First-principles data

formula  symmetry  case  functional  remark  result
amorphous In-Ga-Zn oxide (In:Ga:Zn = 2:1:3)  -  O atom (bonded to 1 In and 2 Ga; 2.65 Å from the defect) at an O vacancy holding two H (charge +2; as one H on metal and a hydroxyl; the missing O was bonded to 1 Ga and 3 Zn; nearest metals Zn at 1.9 Å, Zn at 2.0 Å, Zn at 2.3 Å, Ga at 3.1 Å and Zn at 3.4 Å)  LAK on r²SCAN geometries  such values missed their lab check; a learned potential made the glass  quadrupole coupling C_Q of ¹⁷O 4.81 MHz
indium gallium oxide (amorphous, 1 In per 5 Ga)  -  O atom (bonded to 1 In and 2 Ga at 1.85 to 2.02 Å), melt-quench model no. 8, without defects  LAK on r²SCAN geometries  such values missed their lab check; a learned potential made the glass  quadrupole coupling C_Q of ¹⁷O 5.04 MHz
wurtzite AlN  P6$_{3}$mc  Ca replacing Al adjacent to C replacing N (Ca$_{Al}$–C$_{N}$), most stable geometry for each charge state  r²SCAN  not checked against measurements  relaxation volume (charge 0) 14.6 Å³; slope of the formation energy with tensile biaxial strain in the (001) plane (charge 0) -311 meV/%; slope of the formation energy with tensile strain under uniaxial stress along [100] (charge 0, minimum over orientations) -143 meV/%; slope of the formation energy with tensile strain under uniaxial stress along [100] (charge 0, maximum over orientations) -95 meV/%
SiO$_{2}$-capped Si$_{0.75}$Ge$_{0.25}$(110) pseudomorphically strained to silicon  -  O atom (bonded to 2 Si at 1.60 to 1.67 Å with an angle of 140°; 3.3 Å from the defect's centre; 0.4 Å into the amorphous SiO2 from the interface) at a Si dangling bond (backed by three Si, a centre of the Pb family) (charge -1; 0.6 Å into the Si0.75Ge0.25 from the interface) in a stack  r²SCAN ΔSCF on HSE06 geometries  atoms' shifts narrowly missed their lab check; one small model of the interface  core-level O 1s binding-energy shift (relative to the same atom without the defect) -0.53 eV
Cu2Al3  P-3m1  free-standing 0.56 nm diameter [2-1-10] nanowire, 7 atoms per repeat, as Al4Cu3, 300 K, current along the wire  RPBE on rescaled r²SCAN geometries  not checked against measurements  ballistic conductance 2.79 G₀; ballistic conductance per cross-sectional area 0.840 ×10¹⁵ S/m²; ratio to the bulk's ballistic conductance per area 1.38; ratio to the bulk's conductivity (at the same constant relaxation time) 1.38
the first intermediate in the aqueous cleavage of the Si-Si bond of SiF3-SiH2CH3 (a cluster model of carbon-doped silicon) by water  -  3 further explicit waters, in pure water, associative path; at this point: adduct  B3LYP-D4/C-PCM  -  Si-Si distance (bond to the leaving group) 2.343 Å; Si-O distance (new bond) 1.739 Å; angle between the new bond and the bond to the leaving group 123 degrees
polar orthorhombic HfO$_{2}$ with Ce substituting for 12.5% of the cations  -  (111) epitaxial film, biaxial strain of +2%, alloy modelled by one Hf$_{28}$Ce$_{4}$O$_{64}$ SQS, spatially uniform switching by oxygen transit through the metal planes, via Pbcm  PBEsol  the same calculation in r2SCAN+rVV10 missed its lab check; real films switch at far lower fields  intrinsic coercive field from the path's steepest slope (forward) 17.0 MV/cm; intrinsic coercive field from the path's steepest slope (backward) 17.1 MV/cm
tetragonal SiO$_{2}$  P4$_{1}$2$_{1}$2  cleavage on the (101) plane, α-cristobalite structure, cut between atomic planes 0.43 Å apart, with O outermost on both sides  r²SCAN  -  density of broken bonds 4.7 per nm²; longitudinal elastic stiffness along the plane's normal 97 GPa